DFT results

When an O atom (neighbours Ga at 1.84 Å (which has 4 O), Zn at 1.92 Å (3 O), Zn at 1.93 Å (4 O); 2.82 Å from the defect) at an O vacancy holding one H (charge -1; as H on metal; the missing O was bonded to 1 Ga and 3 Zn; nearest metals Zn at 1.7 Å, Zn at 1.9 Å, Ga at 2.2 Å, Zn at 2.6 Å and Ga at 3.2 Å) in a-GaZnO (Ga:Zn = 1:1) is calculated with HSE06 ΔSCF on r2SCAN geometries (remark: not checked against measurements; a learned potential made the glass; metals trap two of the electrons; without the cell's charged background, about 0.2 eV higher per unit of positive charge), the ΔBE(O 1s) relative to the O mean in the defect-free film is -0.49 eV.
When a surface O atom (bonded to H and 3 La; donating an H bond to O; 0.4 Å above the adsorbate-free surface's top heavy atom) beside reacted HCOOH (split into CHO2 (on La) and H (on O)) on clean hexagonal La$_{2}$O$_{3}$(0001) (coverage 0.83 per nm²) is calculated with HSE06 ΔSCF on r2SCAN+rVV10 geometries (remark: its lab check passed, but had no case like this; the substrate's O line converged slowly; other products may be lower; a little less sure, as it converged slowly), the O 1s chemical shift referenced to the substrate's own O 1s line is 2.71 eV.
We ran PBEsol ΔSCF on HSE06 geometries on an O atom (bonded to 2 Si at 1.64 Å with an angle of 123°; 5.3 Å from the defect's centre; 3.8 Å into the amorphous SiO2 from the interface) at interstitial H (charge +1; at the interface) in a stack of SiO$_{2}$/4H-SiC(11$\bar{2}$0) system with nitrogen incorporation (remark: atoms' shifts narrowly missed their lab check; one small model of the interface) and found that its ΔBE(O 1s) vs. the interior mean of defect-free amorphous SiO$_{2}$ is 0.45 eV, its initial-state term of the O 1s XPS chemical shift, measured from the mean peak position within the amorphous SiO$_{2}$ layer of the model without the defect is 0.47 eV and its final-state shift ΔE$_{FS}$(O 1s) vs. the mean line inside a-SiO$_{2}$ without the defect is -0.02 eV.
When an O atom (neighbours In at 1.99 Å (which has 4 O), In at 2.02 Å (5 O), Ga at 2.05 Å (5 O); 2.85 Å from the defect) at an O vacancy (charge +2; the missing O was bonded to 1 In and 2 Ga; nearest metals Ga at 2.4 Å, In at 2.5 Å, Ga at 2.5 Å, In at 3.1 Å and Ga at 3.6 Å) in a-InGaO (In:Ga = 1:2) is calculated with HSE06 ΔSCF on r2SCAN geometries (remark: not checked against measurements; a learned potential made the glass; includes a lasting rearrangement of the glass; without the cell's charged background, about 0.2 eV higher per unit of positive charge), the ΔBE(O 1s) relative to the O mean in the defect-free film is -0.32 eV.
We ran r2SCAN ΔSCF on r2SCAN+rVV10 geometries on an O atom (in C8H10O2Ru; bonded to C) of the adsorbed product of the step Ru(dmbd)(CO)3 → Ru(dmbd)(CO)2* + CO (dmbd = 2,3-dimethylbutadiene) on OH-terminated m-HfO$_{2}$($\bar{1}$11) (terminal OH: 2.3 nm⁻², bridging OH: 2.3 nm⁻²) (coverage 0.76 per nm²) (remark: not checked against measurements; the product may have lower forms) and found that its core-level O 1s binding-energy shift (relative to O bonded to C in gaseous Ru(dmbd)(CO)3) is -1.00 eV, its initial-state part of the O 1s shift (relative to O bonded to C in gaseous Ru(dmbd)(CO)3) is -0.10 eV and its final-state (screening) part of the O 1s shift (relative to O bonded to C in gaseous Ru(dmbd)(CO)3) is -0.90 eV.
When an O atom (bonded to 2 Hf at 2.12 to 2.19 Å and 2 Zr at 2.14 to 2.29 Å; 2.4 Å from the defect's centre; 5.1 Å into the orthorhombic Hf0.5Zr0.5O2 from the interface) at an O vacancy (charge 0; 5.9 Å into the orthorhombic Hf0.5Zr0.5O2 from the interface) in a stack of o-Hf$_{0.5}$Zr$_{0.5}$O$_{2}$(100)/a-SiO$_{2}$ heterostructure is calculated with HSE06 ΔSCF (remark: atoms' shifts narrowly missed their lab check; one small model of the interface; the alloy is an ordered stand-in), the O 1s core-level shift relative to the same atom in the defect-free structure is 0.03 eV.
When Y$_{\mathrm{Hf}}$–La$_{\mathrm{Zr}}$ in ordered Hf$_{0.5}$Zr$_{0.5}$O$_{2}$ [Pc] (polar orthorhombic phase, Hf and Zr in alternate (001) planes, charge 0, atom: O with 1 Hf at 2.06 Å, 1 Zr at 2.15 Å, 1 La at 2.27 Å and 1 Y at 2.29 Å, 2.3 Å from the defect) is calculated with HSE06 ΔSCF on r2SCAN geometries (remark: such values missed their lab check), the O 1s core-level shift relative to the same site in the perfect crystal is -0.42 eV and the O 1s core-level shift with respect to the site-averaged pristine bulk value is -0.18 eV.
When an O atom (bonded to 1 Al at 1.71 Å and 2 Ga at 1.97 to 2.03 Å; 0.4 Å into the GaSb from the interface) in a stack of Al2O3 on Ga-terminated GaSb(001) is calculated with r2SCAN ΔSCF on HSE06 geometries (remark: atoms' shifts narrowly missed their lab check; one small model of the interface; includes this model's interface dipole), the O 1s binding energy shift relative to the average inside the amorphous Al$_{2}$O$_{3}$ is -2.07 eV.
When O$_{\mathrm{i}}$–Zr$_{\mathrm{Ga}}$ in monoclinic gallium oxide (charge -1, on the Ga site with 6 O at 1.94 to 2.07 Å, atom: O with 2 Ga at 1.91 to 1.92 Å, 1 Zr at 2.04 Å and 4 O at 2.29 to 2.46 Å, part of the defect) is calculated with r2SCAN ΔSCF (remark: such values missed their lab check), the O 1s core-level shift with respect to the site-averaged pristine bulk value is -2.22 eV, the initial-state component of the O 1s XPS chemical shift, referenced to the mean of all oxygen sites in the defect-free crystal is -2.07 eV and the final-state contribution to the O 1s core-level shift relative to the average over O sites in the perfect crystal is -0.15 eV.
When an O atom (bonded to 2 Si at 1.64 to 1.66 Å with an angle of 137°; 1.7 Å from the defect's centre; 1.9 Å into the amorphous SiO2 from the interface) at a Si dangling bond (backed by two O and one Si) (charge 0; spin moment 1 μB; 1.4 Å into the amorphous SiO2 from the interface) in a stack of SiO$_{2}$-covered Si(111) is calculated with PBEsol ΔSCF on HSE06 geometries (remark: atoms' shifts narrowly missed their lab check; one small model of the interface; the mean of any spin-split line), the ΔBE(O 1s) vs. the interior mean of defect-free amorphous SiO$_{2}$ is -0.84 eV.
We ran r2SCAN ΔSCF on HSE06 geometries on an O atom (bonded to 1 W at 1.77 Å and 1 Zn at 2.22 Å with an angle of 101°; bonded to the added W; 6.4 Å into the amorphous In3GaZn2O8 from the other interface) at W on In's site with added H (charge +4; 7.1 Å into the amorphous In3GaZn2O8 from the interface) in a stack of a-Al$_{2}$O$_{3}$ on a-In$_{3}$GaZn$_{2}$O$_{8}$ (remark: atoms' shifts narrowly missed their lab check; one small model of the interface; includes a wider rearrangement of the stack) and found that its O 1s core-level shift relative to the same atom in the defect-free structure is 2.01 eV.
When an O atom (bonded to 1 H at 0.97 Å and 2 Ga at 1.91 to 1.98 Å; bonded to the added H; 3.5 Å into the amorphous InGa3Zn2O8 from the interface) at an O vacancy with added 2 H (charge +2; 5.9 Å into the amorphous InGa3Zn2O8 from the interface) in a stack of a-HfO$_{2}$ on a-InGa$_{3}$Zn$_{2}$O$_{8}$ is calculated with r2SCAN ΔSCF on HSE06 geometries (remark: atoms' shifts narrowly missed their lab check; one small model of the interface; includes a wider rearrangement of the stack; atoms move off their sites; the passivant doesn't stay bonded at the defect), the ΔBE(O 1s) vs. the interior mean of defect-free amorphous InGa$_{3}$Zn$_{2}$O$_{8}$ is 1.54 eV.
We ran r2SCAN ΔSCF on an O atom (neighbours Ga at 1.83 Å (which has 4 O), Ga at 1.86 Å (4 O), In at 2.14 Å (6 O)) in amorphous phase of In-Ga-Zn-O with 1:2:1 cation stoichiometry (defect-free, quenched sample 6) (remark: not checked against measurements; a learned potential made the glass) and found that its ΔBE(O 1s) relative to the O mean in the defect-free film is -0.09 eV.
When a random atom in amorphous phase of In-Ga-Zn-O with 4:1:1 cation stoichiometry (defect-free) is calculated with r2SCAN ΔSCF (remark: not checked against measurements; a learned potential made the glass), the site-averaged O 1s CLS (56 sites, site BE minus mean O BE in the defect-free film) is 0.03 eV, the O 1s chemical shift with respect to the average O 1s binding energy in the defect-free film, lowest of 56 sites is -0.84 eV, the O 1s binding energy minus its mean over O atoms in the defect-free film, highest of 56 sites is 0.92 eV, the 1σ of the O 1s CLS (N = 56 sites) is 0.36 eV and the mean core-level binding-energy shift ΔE$_{B}$ of O 1s (9 sites bonded to 2 In and 1 Ga, zero at the O average of the defect-free film) is 0.05 eV.
We ran PBEsol ΔSCF on HSE06 geometries on an O atom (bonded to 3 Al at 1.76 to 2.08 Å; 2.8 Å from the defect's centre; 5.1 Å into the amorphous Al2O3 from the interface at the Ga face (0001) of Al0.25Ga0.75N) at an O vacancy (charge 0; 3.6 Å into the amorphous Al2O3 from the interface at the Ga face (0001) of Al0.25Ga0.75N) in a stack of Al$_{0.25}$Ga$_{0.75}$N(0001)–Al$_{2}$O$_{3}$ interface structure (remark: atoms' shifts narrowly missed their lab check; one small model of the interface; the glass has partly ordered) and found that its ΔBE(O 1s) vs. the interior mean of defect-free amorphous Al$_{2}$O$_{3}$ is -0.67 eV, its initial-state term of the O 1s XPS chemical shift, measured from the mean peak position within the amorphous Al$_{2}$O$_{3}$ layer of the model without the defect is -0.48 eV and its final-state shift ΔE$_{FS}$(O 1s) vs. the mean line inside a-Al$_{2}$O$_{3}$ without the defect is -0.19 eV.
When an O atom (bonded to 3 Hf at 2.01 to 2.04 Å; 2.2 Å from the defect's centre; 1.3 Å into the amorphous HfO2 from the SiO2/HfO2 interface nearest the channel's upper face) at an O vacancy (charge 0; 0.6 Å into the amorphous SiO2 from the SiO2/HfO2 interface nearest the channel's upper face) in a stack of HfO$_{2}$/SiO$_{2}$ bilayer on (110) silicon is calculated with r2SCAN ΔSCF on HSE06 geometries (remark: atoms' shifts narrowly missed their lab check; one small model of the interface), the O 1s core-level shift relative to the same atom in the defect-free structure is 0.25 eV.
We ran PBEsol ΔSCF on r2SCAN+rVV10 geometries on an O atom (bonded to H and C; donating an H bond to O) of intact adsorbed acetic acid on clean (111) facet of bixbyite-structured In$_{2}$O$_{3}$ (coverage 0.56 per nm²) (remark: not checked against measurements; at best metastable, as a reacted form is lower) and found that its ΔE$_{B}$(O 1s) referenced to gas-phase AcOH (O bonded to H and C) is -3.05 eV.
We ran r2SCAN ΔSCF on r2SCAN+rVV10 geometries on an O atom (bonded to H and C) of intact adsorbed acetylacetone (enol) on clean Si$_{0.5}$Ge$_{0.5}$(100)-p(2×2) with buckled dimers (coverage 0.82 per nm²) (remark: not checked against measurements; one random arrangement of the alloy) and found that its O 1s binding energy shift referenced to the O bonded to H and C in gas-phase Hacac is -1.68 eV, its initial-state part of the O 1s shift (relative to O bonded to H and C in gaseous Hacac) is 0.22 eV and its final-state (screening) part of the O 1s shift (relative to O bonded to H and C in gaseous Hacac) is -1.90 eV.
We ran HSE06 ΔSCF on r2SCAN geometries on an O atom (of a hydroxyl; neighbours Zn at 1.98 Å (which has 4 O), Zn at 2.10 Å (3 O), In at 2.44 Å (5 O); H at 0.976 Å; 0.98 Å from the defect) at two interstitial H from a split H2 (charge 0; as one H on metal and a hydroxyl; the metals nearest to either H are In at 1.7 Å, Zn at 2.4 Å, Zn at 2.4 Å, In at 2.8 Å and Zn at 3.4 Å) in amorphous InGaZnO4 of low density (4.75 g/cm³) (remark: a learned potential made the glass; the structure isn't a minimum in HSE06) and found that its ΔBE(O 1s) relative to the O mean in the defect-free film is 1.76 eV.
We ran HSE06 ΔSCF on r2SCAN geometries on an O atom (of a hydroxyl; neighbours In at 2.24 Å (which has 6 O), In at 2.37 Å (6 O), In at 2.46 Å (6 O); H at 0.971 Å; 0.97 Å from the defect) at interstitial H (charge +1; as a hydroxyl; nearest metals In at 2.7 Å, Zn at 2.7 Å, In at 2.8 Å, In at 2.9 Å and In at 3.2 Å) in a-InZnO (In:Zn = 5:1) (remark: a learned potential made the glass; includes a lasting rearrangement of the glass; without the cell's charged background, about 0.2 eV higher per unit of positive charge) and found that its ΔBE(O 1s) relative to the O mean in the defect-free film is 1.62 eV.
When an O atom (of a hydroxyl; neighbours In at 2.19 Å (which has 6 O), In at 2.22 Å (6 O), In at 2.25 Å (6 O); H at 1.012 Å; 1.01 Å from the defect) at interstitial H (charge +1; as a hydroxyl; nearest metals In at 2.6 Å, In at 2.7 Å, In at 2.8 Å, In at 2.9 Å and In at 3.0 Å) in a-InZnO (In:Zn = 2:1) is calculated with LAK ΔSCF on r2SCAN geometries (remark: a learned potential made the glass; without the cell's charged background, about 0.2 eV higher per unit of positive charge), the ΔBE(O 1s) relative to the O mean in the defect-free film is 1.35 eV.
We ran HSE06 ΔSCF on an O atom (bonded to 3 Zr at 2.12 to 2.25 Å; 2.8 Å from the defect's centre; 4.2 Å into the amorphous ZrO2 from the interface) at an O vacancy (charge 0; 5.5 Å into the amorphous ZrO2 from the interface) in a stack of a-ZrO$_{2}$ on a-Al$_{2}$O$_{3}$ (remark: atoms' shifts narrowly missed their lab check; one small model of the interface) and found that its ΔBE(O 1s) vs. the interior mean of defect-free amorphous ZrO$_{2}$ is -0.30 eV.
When Ga on Al's site next to Ge on Al's site in α-Al2O3 [R-3c] (charge -1, atom: O with 2 Al at 1.81 to 1.83 Å, 1 Ga at 2.00 Å and 1 Ge at 2.30 Å, 2.0 Å from the defect) is calculated with r2SCAN ΔSCF (remark: such values missed their lab check), the change in oxygen 1s binding energy from its perfect-crystal value is -1.26 eV, the initial-state O 1s binding-energy shift with respect to the pristine crystal is -0.77 eV and the final-state contribution to the O 1s core-level shift relative to the perfect crystal is -0.49 eV.
We ran HSE06 ΔSCF on r2SCAN geometries on the O atom (of those within 4 Å) whose 1s level changes most at interstitial H (charge -1) in a-GaZnO (Ga:Zn = 2:1) (remark: not checked against measurements; a learned potential made the glass; without the cell's charged background, about 0.2 eV higher per unit of positive charge; some sites include a lasting rearrangement of the glass; most sites probably have a lower form) and found that its site-averaged O 1s CLS (32 sites, site BE minus mean O BE in the defect-free film) is -0.31 eV, its O 1s chemical shift with respect to the average O 1s binding energy in the defect-free film, lowest of 32 sites is -1.13 eV, its O 1s binding energy minus its mean over O atoms in the defect-free film, highest of 32 sites is 0.76 eV, its mean core-level binding-energy shift ΔE$_{B}$ of O 1s (14 sites bonded to 2 Ga and 1 Zn, zero at the O average of the defect-free film) is -0.41 eV, its mean core-level binding-energy shift ΔE$_{B}$ of O 1s (4 sites bonded to 2 Ga and 2 Zn, zero at the O average of the defect-free film) is -0.05 eV and its average O 1s binding energy shift of the 7 O atoms coordinated by 3 Ga, with respect to the O average in the defect-free film is -0.01 eV.